Computed values

We ran LDA on K2Sn2Se5 in C2/c and found that its CBM effective mass is 0.45 m₀.

We ran r2SCAN on PbZrO3 in Amm2 and found that its formation energy per atom is -2.76 eV per atom.

We ran PBEsol on orthorhombic ScInGaN₃ (scandium indium gallium nitride) in Imm2 (ε_biax = +2.4% in the (001) plane, all other strains zero) (remark: doubtful) and found that its low-frequency dielectric constant is 13.4.

We ran vdW-DF-C09 on rhombohedral NiBrI in R3m and found that its largest single-site spin moment (m_max) is 1.271 μ_B.